With LAK on r2SCAN geometries, we obtain for a metal with a share of the trapped electrons at an O vacancy holding one H (charge -1; with two electrons trapped on metals) in melt-quenched amorphous InGaZnO4 (quench rate 270 K/ps) (remark: such values missed their lab check; a learned potential made the glass; most sites may ionize in a larger cell; most sites include a lasting rearrangement of the glass; most sites are probably less stable than at charge +1) a site-averaged magnitude of the ⁶⁷Zn NMR quadrupolar coupling C_Q (9 such Zn sites) of 23.9 MHz, a smallest absolute ⁶⁷Zn quadrupole coupling constant C_Q among 9 sites occupied by Zn of 14.8 MHz, a maximum absolute nuclear quadrupole coupling constant C_Q of zinc-67 among 9 sites where that atom is zinc of 44.3 MHz and a variability (1 SD) in the magnitude of the ⁶⁷Zn QCC (C_Q) across 9 Zn-occupied sites of 10.2 MHz.
Calculations on a metal with a share of the trapped electrons at interstitial H (charge -1; with two electrons trapped on metals) in non-crystalline In–Ga–Zn oxide with [In]:[Ga]:[Zn] = 1:1:2 with r²SCAN (remark: such values missed their lab check; a learned potential made the glass; some sites may ionize in a larger cell; some sites include a lasting rearrangement of the glass; most sites are probably less stable than at charge +1) yield a site-averaged magnitude of the ⁶⁷Zn NMR quadrupolar coupling C_Q (8 such Zn sites) of 20.8 MHz, a smallest absolute ⁶⁷Zn quadrupole coupling constant C_Q among 8 sites occupied by Zn of 11.3 MHz, a maximum absolute nuclear quadrupole coupling constant C_Q of zinc-67 among 8 sites where that atom is zinc of 29.6 MHz and a variability (1 SD) in the magnitude of the ⁶⁷Zn QCC (C_Q) across 8 Zn-occupied sites of 5.7 MHz.